compound	case	theory	remark	result
amorphous In-Ga-Zn oxide (In:Ga:Zn = 1:1:2)	Zn atom (bonded to 4 O; 2.35 Å from the defect) at an O vacancy holding one H (charge -1; as H on metal; the missing O was bonded to 1 In, 1 Ga and 2 Zn; nearest metals In at 1.7 Å, In at 2.1 Å, Zn at 2.2 Å, Ga at 2.7 Å and Zn at 3.2 Å)	HSE06 on r²SCAN geometries	such values missed their lab check; a learned potential made the glass; metals trap two of the electrons, and in HSE06 such forms are almost never as stable as charge +1; includes a lasting rearrangement of the glass	⁶⁷Zn quadrupole coupling constant (C_Q) 30.2 MHz
amorphous In-Ga-Zn oxide (In:Ga:Zn = 1:3:2)	Zn atom (bonded to 4 O at 1.92 to 2.06 Å), defect-free, quenched sample 4	DFT-r2SCAN	such values missed their lab check; a learned potential made the glass	⁶⁷Zn quadrupole coupling constant (C_Q) 10.9 MHz; electric-field-gradient (EFG) asymmetry η 0.28
amorphous phase of InGaZnO4 (3 K/ps quench)	Zn atom (bonded to 4 O; 1.80 Å from the defect) at an O vacancy (charge +2; the missing O was bonded to 1 In, 1 Ga and 2 Zn; nearest metals Zn at 1.8 Å, Zn at 1.8 Å, Ga at 2.7 Å, In at 3.0 Å and Zn at 3.0 Å)	HSE06 on r²SCAN geometries	such values missed their lab check; a learned potential made the glass; includes a lasting rearrangement of the glass	⁶⁷Zn quadrupole coupling constant (C_Q) 15.9 MHz
a-GaZnO (Ga:Zn = 1:5)	Zn atom (bonded to 4 O; 3.55 Å from the defect) at an O vacancy (charge 0; the missing O was bonded to 1 Ga and 3 Zn; nearest metals Zn at 1.3 Å, Zn at 1.6 Å, Zn at 1.8 Å, Ga at 2.3 Å and Zn at 3.3 Å)	DFT-r2SCAN	such values missed their lab check; a learned potential made the glass	⁶⁷Zn quadrupole coupling constant (C_Q) 18.8 MHz; electric-field-gradient (EFG) asymmetry η 0.24